We ran MS2 on the (110) surface of rock-salt NaCl (Fm-3m) (8.1 Å film) (remark: doubtful: it includes the strain energy of another functional's geometry) and found that its surface energy γ is 0.35 J m⁻². In experiments on NaCl (Fm-3m), the surface energy is 0.3 J/m² (single crystal).

When the (010) surface plane of monoclinic ordered In0.75Ga0.25N (Cm) (d_slab = 3.5 Å) is calculated with DFT (PBE), the surface energy γ is 0.99 J m⁻².

When the (11-20) surface plane of trigonal TiSi3C4 (P3m1) (d_slab = 7.8 Å) is calculated with DFT (PBEsol), the surface energy γ is 2.40 J m⁻².

We ran WC on the (11-20) surface plane of rhombohedral Al2AgNi (R-3m) (d_slab = 7.0 Å) and found that its surface energy γ is 1.55 J m⁻².

We ran r²SCAN+D3(BJ)-ATM on the (100) surface plane of theta-aluminum oxide (C2/m) (d_slab = 11.6 Å) and found that its surface energy γ is 0.95 J m⁻². In the lab, Al2O3 (phase not stated) shows a mean surface energy of 0.905 J/m² (polycrystal).

We ran DFT-LDA on the (010) surface plane of monoclinic Al2AsN (Cm) (d_slab = 8.9 Å) (remark: doubtful: it includes the strain energy of another functional's geometry) and found that its surface energy γ is 0.59 J m⁻².

We ran DFT-LDA on the (0001) surface of hexagonal La2O3 (P-3m1) (12.4 Å film) (remark: doubtful: it includes the strain energy of another functional's geometry) and found that its surface energy γ is 0.99 J m⁻².

We ran DFT (PBEsol) on the (101) surface plane of tetragonal Co2CaAs2 (I4/mmm) (d_slab = 3.7 Å) and found that its surface energy γ is 1.19 J m⁻².

We ran DFT (PBE) on the (110) surface plane of thortveitite (scandium disilicate) (d_slab = 10.2 Å) and found that its surface energy γ is 0.80 J m⁻².

We ran SevenNet-l3i5 (machine-learned potential) on the (001) surface of MgF2 (Pa-3) (7.4 Å film) and found that its surface energy γ is 0.70 J m⁻².

When the (010) surface of MnIrSi (Pnma) (3.9 Å film) is calculated with DFT (PBE), the surface energy γ is 2.09 J m⁻².

When the (100) surface plane of monoclinic HgZn2Mg3O6 (C2) (d_slab = 9.8 Å) is calculated with PET-OMAD-S+D3(BJ) (machine-learned potential), the surface energy γ is 1.45 J m⁻².

We ran DFT (PBEsol) on the (100) surface of Mn2Fe2Co (C2/m) (11.5 Å film) and found that its surface energy γ is 3.26 J m⁻².

We ran MACE-MPA-0+D3(BJ) (machine-learned potential) on the (010) surface of MgZnO2 (C2/m) (4.5 Å film) and found that its surface energy γ is 2.23 J m⁻².

We ran DFT (PBE) on the (110) surface plane of orthorhombic Sn4Pt (Ccce) (d_slab = 8.4 Å) (remark: doubtful: it includes the strain energy of another functional's geometry) and found that its surface energy γ is 0.58 J m⁻².

When the (11-20) surface plane of rhombohedral Ti2Hf2CN3 (R-3m) (d_slab = 6.3 Å) is calculated with optB88-vdW (remark: doubtful: it includes the strain energy of another functional's geometry), the surface energy γ is 3.19 J m⁻².